Simulation summary

Task: estimate the PBEsol result for a (11-20)-oriented surface of AgCu [P3m1] (5.5 Å thick layer).
Answer: density of states N(E) averaged over approximately E_F ± 0.2 eV 0.364 states/eV per atom

Q: What does r2SCAN give for a (10-10)-oriented surface of ordered In0.5Al0.5As [P-3m1] (6.7 Å thick layer) (remark: doubtful)?
A: The density of states N(E) averaged over approximately E_F ± 0.2 eV is 0.342 states/eV per atom.

Task: estimate the PBE result for CoNiSi2 [Pmn21].
Answer: density of states N(E) averaged over approximately E_F ± 0.2 eV 0.335 states/eV per atom

Q: What does PBE give for a (10-10)-oriented surface of NiAs-type CrTe (14.0 Å thick layer)?
A: The density of states N(E) averaged over approximately E_F ± 0.2 eV is 0.602 states/eV per atom, the spin polarization around the Fermi energy is 47.80 % and the maximum site-projected spin moment is 3.696 μ_B.

Task: estimate the PW91 result for a thin film exposing the (100) face of WP (ca. 9 Å thick).
Answer: density of states N(E) averaged over approximately E_F ± 0.2 eV 0.569 states/eV per atom

Q: What does PBE give for a (010)-oriented surface of CuZnS2 [Pmc21] (19.5 Å thick layer)?
A: The density of states N(E) averaged over approximately E_F ± 0.2 eV is 0.708 states/eV per atom.

Task: estimate the PBE result for NbC [F-43m].
Answer: density of states N(E) averaged over approximately E_F ± 0.2 eV 0.488 states/eV per atom and average electron speed at the Fermi level 5.412 10⁵ m/s

Q: What does PBE give for a (100)-oriented surface of MoCo2B4 [Immm] (4.5 Å thick layer)?
A: The density of states N(E) averaged over approximately E_F ± 0.2 eV is 0.674 states/eV per atom, the spin polarization around the Fermi energy is -21.82 % and the maximum site-projected spin moment is 0.710 μ_B.

Q: What does r2SCAN give for NiSnSb2 [R3m]?
A: The density of states N(E) averaged over approximately E_F ± 0.2 eV is 0.585 states/eV per atom and the average electron speed at the Fermi level is 6.075 10⁵ m/s.

Task: estimate the PBE result for the (100) surface of CaNiGeH [P4/nmm] (7.9 Å film).
Answer: density of states N(E) averaged over approximately E_F ± 0.2 eV 0.199 states/eV per atom

Task: estimate the r2SCAN+D3(BJ) result for a nanosheet of TiPtSe2Te2 [Pm] (1 ML).
Answer: density of states N(E) averaged over approximately E_F ± 0.2 eV 0.257 states/eV per atom

Task: estimate the PBEsol result for a (100)-oriented surface of MoNi3 [Pmmn] (4.2 Å thick layer).
Answer: density of states N(E) averaged over approximately E_F ± 0.2 eV 0.840 states/eV per atom

Task: estimate the LDA result for a (111)-oriented surface of Fe [Fm-3m] (11.8 Å thick layer) (remark: doubtful).
Answer: density of states N(E) averaged over approximately E_F ± 0.2 eV 1.882 states/eV per atom

Task: estimate the r2SCAN result for a (111)-oriented surface of Cu [Fm-3m] (10.3 Å thick layer).
Answer: density of states N(E) averaged over approximately E_F ± 0.2 eV 0.298 states/eV per atom

Task: estimate the LDA result for a (001)-oriented surface of ordered Hf0.5Zr0.5N [I41/amd] (9.0 Å thick layer).
Answer: density of states N(E) averaged over approximately E_F ± 0.2 eV 0.405 states/eV per atom

Q: What does r2SCAN+rVV10 give for a nanosheet of NbZrS2Te2 [P2/m] (2 ML) (remark: doubtful: the k-mesh, or the interpolation on it, may be too coarse)?
A: The density of states N(E) averaged over approximately E_F ± 0.2 eV is 0.557 states/eV per atom.